Relaxed structures from a DFT study of interstitial Ge at the Lomer edge dislocation in Ge (Fd-3m)

They can include metastable forms and reference structures, such as a clean host or a free molecule. Learned potentials proposed many of the starting structures, and made any amorphous part.

The defect in the dipole's cell (Ge561), relaxed in r2SCAN:
561
Lattice="19.962 -20.1924 -2.0262 19.9653 20.1924 1.9898 0 0 16.0607" pbc="T T T"
Ge 32.736 -6.336 -0.055
Ge 20.061 -18.034 -0.022
Ge 18.176 -16.555 -0.022
Ge 22.163 -16.588 -0.025
Ge 20.49 -12.275 -0.022
Ge 24.505 -12.264 -0.027
Ge 16.583 -12.226 -0.018
Ge 12.657 -12.103 -0.016
Ge 14.659 -10.777 -0.017
Ge 18.555 -10.803 -0.02
Ge 22.497 -10.821 -0.026
Ge 26.573 -10.835 -0.029
Ge 8.657 -6.781 -0.012
Ge 12.645 -6.78 -0.016
Ge 16.514 -6.617 -0.018
Ge 20.384 -6.496 -0.024
Ge 24.418 -6.449 -0.027
Ge 28.587 -6.271 -0.009
Ge 10.65 -5.479 -0.014
Ge 6.797 -5.27 -0.012
Ge 14.505 -5.271 -0.016
Ge 18.344 -5.059 -0.02
Ge 22.316 -5.029 -0.021
Ge 34.894 -4.968 -0.041
Ge 26.387 -4.947 -0.03
Ge 30.719 -4.807 -0.046
Ge 9.403 -1.313 -0.014
Ge 11.891 -1.314 -0.014
Ge 5.655 -0.82 -0.009
Ge 15.632 -0.819 -0.02
Ge 1.635 -0.743 -0.009
Ge 19.644 -0.739 -0.024
Ge 23.655 -0.681 -0.032
Ge 37.537 -0.69 -0.045
Ge 33.453 -0.585 -0.025
Ge 19.713 -19.441 1.989
Ge 22.342 -15.154 1.983
Ge 18.359 -15.138 1.986
Ge 20.395 -13.702 1.984
Ge 24.43 -13.732 1.98
Ge 16.51 -13.601 1.987
Ge 10.649 -9.438 1.993
Ge 14.661 -9.436 1.99
Ge 18.556 -9.407 1.988
Ge 22.497 -9.368 1.982
Ge 26.575 -9.33 1.978
Ge 30.624 -9.321 1.975
Ge 8.639 -8.111 1.996
Ge 12.659 -8.11 1.992
Ge 16.584 -7.988 1.989
Ge 20.482 -7.923 1.985
Ge 24.496 -7.916 1.981
Ge 28.593 -7.815 1.977
Ge 10.651 -4.178 1.994
Ge 6.891 -3.91 1.996
Ge 14.412 -3.91 1.992
Ge 18.136 -3.643 1.986
Ge 22.072 -3.595 1.985
Ge 26.084 -3.516 1.98
Ge 35.219 -3.538 1.971
Ge 31.138 -3.38 1.971
Ge 8.884 -2.601 1.994
Ge 12.417 -2.601 1.994
Ge 5.228 -2.218 1.999
Ge 16.074 -2.216 1.989
Ge 19.991 -2.145 1.987
Ge 23.957 -2.099 1.984
Ge 33.31 -2.074 1.969
Ge 37.306 -2.115 1.968
Ge 27.687 -1.71 1.984
Ge 30.044 -1.175 1.982
Ge 8.282 1.976 1.998
Ge 13.005 1.976 1.991
Ge 4.118 2.117 2.002
Ge 17.163 2.122 1.987
Ge 21.175 2.171 1.984
Ge 36.072 2.213 1.97
Ge 25.087 2.276 1.983
Ge 28.826 2.574 1.977
Ge 32.353 2.55 1.977
Ge 10.642 3.249 1.994
Ge 6.311 3.502 1.998
Ge 14.971 3.504 1.991
Ge 19.076 3.612 1.987
Ge 23.034 3.681 1.985
Ge 26.827 3.896 1.977
Ge 34.362 3.867 1.974
Ge 30.599 4.149 1.976
Ge 8.625 7.84 1.996
Ge 12.675 7.837 1.992
Ge 16.757 7.924 1.989
Ge 20.763 7.93 1.984
Ge 24.671 7.977 1.98
Ge 28.601 8.091 1.978
Ge 10.652 9.348 1.994
Ge 14.693 9.347 1.989
Ge 18.758 9.376 1.987
Ge 22.701 9.397 1.981
Ge 26.599 9.418 1.979
Ge 30.612 9.417 1.976
Ge 24.755 13.576 1.979
Ge 16.88 13.722 1.979
Ge 20.893 13.693 1.982
Ge 22.926 15.132 1.983
Ge 18.963 15.156 1.985
Ge 20.063 -18.033 3.996
Ge 18.179 -16.554 3.995
Ge 22.165 -16.587 3.992
Ge 20.49 -12.274 3.992
Ge 24.505 -12.264 3.988
Ge 16.582 -12.226 3.994
Ge 12.658 -12.103 3.997
Ge 10.648 -10.775 4.001
Ge 14.66 -10.777 3.997
Ge 18.554 -10.804 3.994
Ge 22.498 -10.821 3.989
Ge 26.573 -10.835 3.985
Ge 8.658 -6.781 4.004
Ge 12.645 -6.78 4
Ge 16.514 -6.618 3.998
Ge 20.383 -6.497 3.993
Ge 24.418 -6.45 3.989
Ge 28.587 -6.27 3.961
Ge 32.734 -6.334 4.001
Ge 10.65 -5.479 4.002
Ge 6.798 -5.27 4.004
Ge 14.505 -5.271 4
Ge 18.344 -5.059 3.994
Ge 22.316 -5.029 3.99
Ge 34.894 -4.967 3.983
Ge 26.387 -4.948 3.99
Ge 30.718 -4.804 3.993
Ge 9.402 -1.314 4.003
Ge 11.891 -1.314 4.002
Ge 5.655 -0.82 4.009
Ge 15.632 -0.819 3.997
Ge 1.635 -0.743 4.012
Ge 19.643 -0.738 3.998
Ge 23.654 -0.679 3.999
Ge 37.537 -0.692 3.981
Ge 33.453 -0.586 3.967
Ge 7.877 0.559 4.006
Ge 13.411 0.56 3.999
Ge 3.782 0.698 4.011
Ge 17.498 0.704 3.997
Ge 21.517 0.763 3.993
Ge 35.65 0.816 3.978
Ge 25.432 0.941 4.046
Ge 31.842 1.241 3.98
Ge 29.324 1.262 3.98
Ge 10.645 4.785 4.003
Ge 6.442 4.965 4.006
Ge 14.848 4.966 3.999
Ge 18.909 5.044 3.996
Ge 22.875 5.085 3.997
Ge 34.463 5.241 3.976
Ge 26.745 5.258 3.987
Ge 30.608 5.455 3.982
Ge 8.596 6.32 4.003
Ge 12.694 6.319 4.001
Ge 16.822 6.459 3.998
Ge 20.844 6.51 3.996
Ge 24.735 6.607 3.987
Ge 28.614 6.759 3.986
Ge 32.604 6.756 3.98
Ge 14.707 10.846 3.999
Ge 18.771 10.822 3.996
Ge 22.708 10.79 3.989
Ge 26.603 10.758 3.987
Ge 24.681 12.207 3.988
Ge 16.777 12.272 3.997
Ge 20.783 12.271 3.992
Ge 12.703 12.365 4
Ge 23.138 16.547 3.991
Ge 19.218 16.582 3.994
Ge 21.281 18.039 3.991
Ge 27.556 -0.426 4.06
Ge 19.699 -19.443 6.002
Ge 22.343 -15.153 5.999
Ge 18.36 -15.137 6.002
Ge 20.397 -13.701 6
Ge 24.431 -13.73 5.996
Ge 16.514 -13.597 6.003
Ge 10.651 -9.439 6.009
Ge 14.661 -9.438 6.006
Ge 18.555 -9.409 6.003
Ge 22.497 -9.369 5.997
Ge 26.579 -9.322 5.987
Ge 30.62 -9.318 5.987
Ge 8.641 -8.111 6.011
Ge 12.659 -8.111 6.008
Ge 16.583 -7.989 6.006
Ge 20.481 -7.925 6.001
Ge 24.495 -7.915 5.996
Ge 28.596 -7.796 5.979
Ge 10.648 -4.177 6.009
Ge 6.879 -3.909 6.012
Ge 14.417 -3.91 6.008
Ge 18.157 -3.643 6.002
Ge 22.129 -3.598 5.999
Ge 26.233 -3.488 5.996
Ge 34.986 -3.499 5.987
Ge 30.625 -3.214 5.963
Ge 8.877 -2.601 6.01
Ge 12.418 -2.602 6.01
Ge 5.207 -2.219 6.015
Ge 16.087 -2.217 6.004
Ge 20.026 -2.149 6.002
Ge 24.036 -2.101 5.999
Ge 37.178 -2.11 5.985
Ge 33.013 -1.975 5.983
Ge 28.172 -1.938 5.969
Ge 8.282 1.976 6.014
Ge 13.006 1.976 6.008
Ge 4.119 2.117 6.018
Ge 17.165 2.121 6.005
Ge 21.178 2.17 6.005
Ge 36.076 2.215 5.985
Ge 28.825 2.583 5.99
Ge 32.376 2.559 5.982
Ge 10.643 3.249 6.011
Ge 6.312 3.503 6.014
Ge 14.973 3.504 6.008
Ge 19.078 3.611 6.005
Ge 23.025 3.693 6.022
Ge 26.827 3.902 5.999
Ge 34.376 3.88 5.984
Ge 30.608 4.146 5.984
Ge 8.625 7.841 6.01
Ge 12.675 7.837 6.009
Ge 16.758 7.924 6.007
Ge 20.764 7.93 6.004
Ge 24.672 7.978 5.995
Ge 28.603 8.093 5.992
Ge 10.652 9.349 6.009
Ge 14.693 9.347 6.009
Ge 18.758 9.376 6.006
Ge 22.702 9.398 5.998
Ge 26.6 9.418 5.995
Ge 24.756 13.576 5.997
Ge 16.879 13.724 6.015
Ge 20.893 13.694 6.004
Ge 22.927 15.132 5.998
Ge 18.963 15.156 6.002
Ge 25.076 2.292 6.051
Ge 20.059 -18.034 8.009
Ge 18.177 -16.554 8.008
Ge 22.163 -16.587 8.006
Ge 20.49 -12.274 8.008
Ge 24.507 -12.26 8.001
Ge 16.583 -12.227 8.013
Ge 12.658 -12.106 8.015
Ge 10.651 -10.774 8.017
Ge 14.66 -10.779 8.014
Ge 18.555 -10.804 8.011
Ge 22.498 -10.82 8.005
Ge 26.574 -10.829 7.998
Ge 8.654 -6.78 8.019
Ge 12.643 -6.78 8.015
Ge 16.515 -6.617 8.013
Ge 20.385 -6.496 8.007
Ge 24.418 -6.448 8.004
Ge 28.559 -6.288 7.995
Ge 32.668 -6.294 7.991
Ge 10.648 -5.479 8.017
Ge 6.791 -5.27 8.019
Ge 14.505 -5.271 8.015
Ge 18.347 -5.061 8.01
Ge 22.322 -5.033 8.007
Ge 26.388 -4.951 8.002
Ge 34.834 -4.956 7.994
Ge 30.607 -4.75 7.984
Ge 9.402 -1.313 8.018
Ge 11.892 -1.314 8.017
Ge 5.648 -0.821 8.023
Ge 15.643 -0.821 8.012
Ge 1.621 -0.745 8.025
Ge 19.668 -0.742 8.01
Ge 23.704 -0.686 8.008
Ge 37.51 -0.692 7.992
Ge 33.402 -0.559 7.993
Ge 27.806 -0.545 8
Ge 7.873 0.558 8.021
Ge 13.417 0.559 8.014
Ge 3.774 0.697 8.025
Ge 17.514 0.7 8.011
Ge 21.549 0.756 8.007
Ge 25.571 0.839 8.009
Ge 35.63 0.819 7.993
Ge 29.355 1.307 8.002
Ge 31.85 1.294 8.001
Ge 10.645 4.786 8.018
Ge 6.442 4.966 8.021
Ge 14.848 4.966 8.015
Ge 18.91 5.044 8.012
Ge 22.872 5.091 8.025
Ge 34.469 5.246 7.992
Ge 26.747 5.267 8.002
Ge 30.612 5.456 7.992
Ge 8.596 6.321 8.019
Ge 12.694 6.319 8.017
Ge 16.822 6.46 8.015
Ge 20.841 6.515 8.018
Ge 24.734 6.611 8.005
Ge 28.618 6.763 8.001
Ge 32.607 6.758 7.994
Ge 14.709 10.839 8.025
Ge 18.771 10.823 8.015
Ge 22.709 10.79 8.007
Ge 26.605 10.758 8.004
Ge 24.682 12.206 8.005
Ge 16.778 12.267 8.019
Ge 20.784 12.269 8.01
Ge 12.707 12.354 8.027
Ge 23.102 16.55 8.007
Ge 19.129 16.591 8.01
Ge 21.229 18.039 8.007
Ge 19.699 -19.443 10.015
Ge 22.344 -15.151 10.013
Ge 18.361 -15.137 10.016
Ge 20.397 -13.701 10.014
Ge 24.432 -13.727 10.01
Ge 16.515 -13.597 10.022
Ge 10.649 -9.438 10.025
Ge 14.66 -9.437 10.021
Ge 18.554 -9.409 10.019
Ge 22.496 -9.368 10.013
Ge 26.572 -9.328 10.009
Ge 30.611 -9.316 10.006
Ge 8.639 -8.11 10.027
Ge 12.659 -8.111 10.023
Ge 16.583 -7.989 10.02
Ge 20.481 -7.924 10.016
Ge 24.494 -7.915 10.011
Ge 28.584 -7.806 10.007
Ge 10.648 -4.177 10.024
Ge 6.877 -3.908 10.026
Ge 14.419 -3.909 10.023
Ge 18.163 -3.642 10.016
Ge 22.141 -3.597 10.014
Ge 26.257 -3.489 10.01
Ge 34.965 -3.495 10.002
Ge 30.613 -3.228 10.005
Ge 8.876 -2.601 10.025
Ge 12.419 -2.602 10.024
Ge 5.202 -2.22 10.03
Ge 16.091 -2.219 10.019
Ge 20.035 -2.151 10.017
Ge 24.055 -2.106 10.014
Ge 37.164 -2.111 9.998
Ge 28.224 -1.962 10.01
Ge 32.992 -1.972 10.002
Ge 8.28 1.975 10.028
Ge 13.009 1.975 10.021
Ge 4.116 2.116 10.032
Ge 17.173 2.118 10.018
Ge 21.192 2.163 10.014
Ge 25.139 2.234 10.013
Ge 36.07 2.216 10
Ge 28.831 2.596 10.007
Ge 32.379 2.584 10.006
Ge 10.643 3.248 10.025
Ge 6.311 3.503 10.028
Ge 14.976 3.502 10.022
Ge 19.089 3.606 10.017
Ge 23.064 3.654 10.015
Ge 26.831 3.905 10.008
Ge 34.382 3.891 10.004
Ge 30.61 4.163 10.007
Ge 8.624 7.843 10.025
Ge 12.671 7.839 10.024
Ge 16.757 7.923 10.025
Ge 20.756 7.94 10.018
Ge 24.674 7.981 10.012
Ge 28.607 8.092 10.01
Ge 14.692 9.344 10.029
Ge 10.648 9.353 10.023
Ge 18.753 9.38 10.022
Ge 22.701 9.399 10.014
Ge 26.603 9.418 10.011
Ge 24.747 13.578 10.011
Ge 16.844 13.74 10.021
Ge 20.875 13.698 10.016
Ge 22.913 15.132 10.014
Ge 18.936 15.158 10.017
Ge 20.064 -18.033 12.021
Ge 18.18 -16.554 12.023
Ge 22.165 -16.586 12.019
Ge 20.49 -12.275 12.023
Ge 24.506 -12.261 12.02
Ge 16.582 -12.227 12.031
Ge 12.658 -12.104 12.032
Ge 14.659 -10.778 12.029
Ge 18.554 -10.804 12.027
Ge 22.497 -10.821 12.02
Ge 26.574 -10.83 12.019
Ge 8.654 -6.779 12.034
Ge 12.643 -6.779 12.03
Ge 16.515 -6.617 12.028
Ge 20.386 -6.496 12.022
Ge 24.418 -6.448 12.018
Ge 28.559 -6.288 12.019
Ge 32.668 -6.295 12.017
Ge 10.648 -5.478 12.032
Ge 6.791 -5.27 12.034
Ge 14.506 -5.271 12.03
Ge 18.347 -5.06 12.025
Ge 22.323 -5.033 12.022
Ge 26.389 -4.95 12.018
Ge 34.834 -4.956 12.01
Ge 30.608 -4.751 12.025
Ge 9.402 -1.313 12.032
Ge 11.892 -1.314 12.031
Ge 5.647 -0.821 12.037
Ge 15.643 -0.82 12.026
Ge 1.621 -0.745 12.039
Ge 19.668 -0.742 12.024
Ge 23.704 -0.685 12.019
Ge 37.51 -0.692 12.004
Ge 33.402 -0.559 12.01
Ge 27.806 -0.546 12.021
Ge 7.873 0.558 12.035
Ge 13.417 0.559 12.028
Ge 3.774 0.697 12.039
Ge 17.514 0.7 12.024
Ge 21.549 0.756 12.021
Ge 25.571 0.839 12.018
Ge 35.63 0.819 12.007
Ge 29.355 1.307 12.014
Ge 31.851 1.294 12.011
Ge 10.644 4.786 12.032
Ge 6.442 4.967 12.035
Ge 14.848 4.966 12.028
Ge 18.912 5.039 12.023
Ge 22.872 5.089 12.004
Ge 34.47 5.247 12.016
Ge 26.749 5.264 12.017
Ge 30.613 5.454 12.022
Ge 8.596 6.323 12.033
Ge 12.692 6.319 12.03
Ge 16.826 6.453 12.027
Ge 20.843 6.511 12.015
Ge 24.736 6.608 12.016
Ge 28.619 6.762 12.018
Ge 32.607 6.757 12.014
Ge 18.76 10.829 12.027
Ge 22.704 10.793 12.02
Ge 26.602 10.759 12.018
Ge 14.689 10.859 12.029
Ge 24.678 12.207 12.018
Ge 16.762 12.278 12.028
Ge 20.776 12.272 12.023
Ge 12.675 12.384 12.03
Ge 23.096 16.55 12.022
Ge 19.117 16.592 12.024
Ge 21.221 18.038 12.022
Ge 19.713 -19.441 14.028
Ge 22.341 -15.154 14.029
Ge 18.358 -15.138 14.032
Ge 20.395 -13.702 14.03
Ge 24.43 -13.731 14.026
Ge 16.509 -13.601 14.038
Ge 10.649 -9.438 14.039
Ge 14.661 -9.436 14.036
Ge 18.556 -9.408 14.034
Ge 22.497 -9.369 14.027
Ge 26.579 -9.323 14.03
Ge 30.62 -9.318 14.024
Ge 8.639 -8.111 14.041
Ge 12.659 -8.111 14.037
Ge 16.583 -7.989 14.035
Ge 20.481 -7.924 14.03
Ge 24.495 -7.915 14.026
Ge 28.596 -7.796 14.034
Ge 10.648 -4.177 14.04
Ge 6.879 -3.909 14.041
Ge 14.417 -3.91 14.037
Ge 18.157 -3.642 14.032
Ge 22.129 -3.598 14.029
Ge 26.232 -3.488 14.024
Ge 34.986 -3.498 14.017
Ge 30.625 -3.216 14.047
Ge 8.877 -2.6 14.04
Ge 12.418 -2.602 14.039
Ge 5.207 -2.219 14.045
Ge 16.086 -2.217 14.034
Ge 20.026 -2.149 14.032
Ge 24.036 -2.101 14.028
Ge 37.178 -2.11 14.012
Ge 33.013 -1.975 14.021
Ge 8.282 1.976 14.042
Ge 13.006 1.976 14.035
Ge 4.119 2.117 14.045
Ge 17.165 2.12 14.03
Ge 21.179 2.168 14.025
Ge 36.076 2.215 14.014
Ge 25.077 2.291 13.977
Ge 28.827 2.578 14.028
Ge 32.378 2.559 14.03
Ge 10.642 3.249 14.039
Ge 6.312 3.503 14.042
Ge 14.972 3.503 14.035
Ge 19.08 3.608 14.031
Ge 23.026 3.691 14.007
Ge 26.829 3.9 14.02
Ge 34.376 3.88 14.023
Ge 30.607 4.144 14.03
Ge 8.624 7.842 14.042
Ge 12.672 7.839 14.037
Ge 16.758 7.921 14.029
Ge 20.764 7.928 14.026
Ge 24.672 7.977 14.025
Ge 28.603 8.092 14.025
Ge 14.693 9.344 14.029
Ge 10.648 9.353 14.04
Ge 18.758 9.373 14.029
Ge 22.701 9.396 14.025
Ge 26.6 9.418 14.025
Ge 30.613 9.417 14.022
Ge 24.747 13.578 14.025
Ge 16.844 13.741 14.035
Ge 20.875 13.699 14.031
Ge 22.913 15.132 14.029
Ge 18.936 15.158 14.032
Ge 28.171 -1.939 14.051
Ge 27.556 -0.43 15.965
Ge 7.877 0.559 16.05
Ge 13.411 0.56 16.043
Ge 17.499 0.704 16.039
Ge 21.52 0.762 16.036
Ge 35.649 0.817 16.02
Ge 25.433 0.939 15.981
Ge 31.846 1.242 16.032
Ge 29.328 1.257 16.038
Ge 10.645 4.785 16.047
Ge 14.847 4.966 16.043
Ge 18.908 5.043 16.038
Ge 22.874 5.083 16.032
Ge 34.463 5.241 16.032
Ge 26.744 5.258 16.03
Ge 30.608 5.455 16.031
Ge 8.596 6.321 16.049
Ge 12.693 6.319 16.045
Ge 16.821 6.46 16.041
Ge 20.844 6.51 16.036
Ge 24.734 6.607 16.033
Ge 28.614 6.76 16.031
Ge 32.604 6.756 16.028
Ge 14.71 10.838 16.033
Ge 18.773 10.819 16.035
Ge 22.709 10.788 16.033
Ge 26.603 10.757 16.032
Ge 24.681 12.206 16.032
Ge 16.779 12.264 16.034
Ge 20.784 12.268 16.035
Ge 12.708 12.352 16.033
Ge 23.102 16.55 16.036
Ge 19.129 16.592 16.039
Ge 21.229 18.039 16.036
Ge 3.782 0.699 16.053
Ge 6.442 4.966 16.051
